Task: estimate the HSE06 hybrid DFT result for BiYCaS4 (space group P2/m).
Answer: computed VBM–CBM gap 1.83 eV

Q: What does HSE06 with spin-orbit coupling give for Mg2Ge2As3P (space group C2)?
A: The Eg,dir − Eg (HSE06+SOC) is 0.00 eV and the SOC-induced band gap narrowing (HSE06) is 0.04 eV.

Q: What does r²SCAN+U give for NbCoCa2O6 (space group P21/c)?
A: The formation energy from the elements is -2.79 eV/atom.

Task: estimate the the study of a defect (r²SCAN, against HSE06's band edges) result for a Si substitutional on S (Si_{S}) in Be2MgS3 (space group Cc).
Answer: defect formation energy (DFE) with EF at the center of the band gap, under defect-favoring growth conditions 2.93 eV

Q: What does r²SCAN+rVV10 give for HgSc3N (space group Pm-3m)?
A: The total magnetic moment per atom is 0.00 Bohr magnetons per atom.

Task: estimate the the study of adsorption in HSE06 (starting from r²SCAN+rVV10's structures) result for a (001)-oriented AlGaP2S8 surface (space group P222) (remark: on one of two sides that nearly tie).
Answer: CO adsorption energy (HSE06) 0.00 eV

Q: What does r2SCAN meta-GGA give for fcc scandium?
A: The maximum magnetic moment on an individual atom is 0.64 Bohr magnetons, the μ0M is 0.42 T, the magnitude of the spin polarization at the Fermi level is 42 % and the energy of the lowest non-ferromagnetic order relative to the ferromagnetic state is 7.7 meV per magnetic atom.

Q: What does r²SCAN+U give for the (010) surface of Na2SrMnV2O8 (space group P21/c)?
A: The ionization energy is 5.20 eV.

Task: estimate the r2SCAN meta-GGA result for Au3NaGe (space group Pa-3).
Answer: total magnetic moment per atom 0.00 Bohr magnetons per atom

Task: estimate the r2SCAN meta-GGA result for BeBa2N2 (space group I4/mmm).
Answer: formation energy from the elements -0.86 eV/atom

Task: estimate the r2SCAN meta-GGA result for Nb13Ti3 (space group Pm-3m).
Answer: formation energy from the elements 0.03 eV/atom

Q: What does r2SCAN meta-GGA give for a (201)-oriented PdBiS surface (space group P213)?
A: The specific surface energy is 0.71 J/m².

Task: estimate the HSEsol result for BeHgTe2 (space group I-42d) (no spin).
Answer: formation energy from the elements -0.37 eV/atom

Task: estimate the r²SCAN+rVV10 result for the (011) surface of BaTeS3 (space group Pnma).
Answer: specific surface energy 0.35 J/m²

Q: What does r²SCAN+rVV10 give for HgSrSb (space group C2/m)?
A: The theoretical density is 7.74 g/cc, the decomposition energy ΔEd (compound minus competing phases) is 26 meV atom⁻¹, the E_coh per atom is 2.61 eV/atom and the N(EF) is 0.18 per eV per atom.

Q: What does r2SCAN meta-GGA give for ordered Cd0.2Zn0.8S (space group P3m1)?
A: The donor level depth EC − ED (hydrogenic model) is 47.8 meV, the aB* of a hydrogen-like donor is 17.4 angstrom and the static relative permittivity εr screening a point charge is 8.6.